Computed values

formula & space group & functional & result \\
\hline
C$_{10}$H$_{11}$NO$_{4}$ & P$\bar{1}$, no. 2 & r²SCAN+rVV10 shifted to the HSE06 gap & refractive index at 589 nm nearly parallel to a* 1.52; n (λ = 589 nm, E at 40° to b) 1.90; refractive index (589 nm, 46° from c) 1.99 \\
half-Heusler HfRhAs & F-43m & DFT-r2SCAN & electron band mass 0.29 m₀ \\
Sn$_{2}$MgY$_{6}$S$_{14}$ & P3, no. 143 & DFT-r2SCAN & V$_{zz}$(Mg) 0.037 ×10²¹ V/m²; quadrupole asymmetry parameter for magnesium 0.00; magnitude of C$_{Q}$(Mg) 0.177 MHz; maximum magnesium nuclear quadrupole resonance (NQR) frequency 0.053 MHz \\
AuPt$_{2}$Ge$_{4}$ & R$\bar{3}$m, no. 166 & DFT-r2SCAN & L* 81; CIE 1976 a* coordinate 5; color parameter b* -1; chroma in the CIE L*a*b* colour space 5 \\
PdMn$_{2}$Tl$_{3}$Cl$_{9}$ & P$\bar{3}$m1, no. 164 & r²SCAN+U+rVV10 & electron DOS effective mass 2.4 m₀; N$_{c}$ at 300 K 9.5e+19 cm⁻³; ΔE to next CB (same spin) 0.68 eV; effective mass of a hole (m*$_{h}$) 8.0 m₀; hole density-of-states effective mass 13 m₀; effective density of states in the valence band at 300 K 1.2e+21 cm⁻³ \\
IrLiRb$_{2}$H$_{6}$ & P$\bar{3}$m1, no. 164 & DFT-r2SCAN & electron DOS effective mass 2.7 m₀; N$_{c}$ at 300 K 1.1e+20 cm⁻³; energy separation to the next conduction band 0.36 eV; effective mass of a hole (m*$_{h}$) 28 m₀; hole density-of-states effective mass 30 m₀; effective density of states in the valence band at 300 K 4e+21 cm⁻³ \\
TaKI$_{3}$Cl$_{3}$ & R3m, no. 160 & r²SCAN+rVV10 & barycentre of the filled part of the Cl 3p band referenced to the valence band edge E$_{v}$ -3.27 eV \\
Al$_{2}$MnSeS$_{3}$ & P1, no. 1 & DFT-r2SCAN & elastic constant C$_{45}$ -0.2 GPa; elastic constant C$_{46}$ -0.6 GPa; elastic constant C$_{56}$ 0.6 GPa \\
InNa$_{3}$K$_{2}$Cl$_{6}$ & C2/m, no. 12 & r²SCAN+rVV10 & barycentre of the filled part of the Cl 3p band referenced to the valence band edge E$_{v}$ -2.47 eV \\
Sn$_{2}$RhCoTa$_{2}$ & Pm, no. 6 & DFT-r2SCAN & avg. Bader charge (Ta) 1.28 e; avg. Bader charge (Co) -1.08 e; avg. Bader charge (Rh) -1.52 e; avg. Bader charge (Sn) 0.02 e \\
Cr$_{4}$Bi$_{3}$YO$_{12}$ & Pm, no. 6 & r²SCAN+U & largest sphere-integrated spin magnetic moment 2.40 Bohr magnetons; average spin splitting in the highest 1 eV of occupied states 0.034 eV; avg. spin splitting (CBM to CBM + 1 eV) 0.019 eV; energy of the lowest competing magnetic order relative to the lowest altermagnetic order 2.4 meV per magnetic atom \\
Er$_{4}$BaSi$_{5}$O$_{17}$ & P2$_{1}$/m, no. 11 & DFT-r2SCAN & average atomic basin volume of barium from Bader analysis 24.9 Å^3; average atomic basin volume of erbium from Bader analysis 13.0 Å^3; average atomic basin volume of silicon from Bader analysis 2.8 Å^3; average atomic basin volume of oxygen from Bader analysis 15.5 Å^3 \\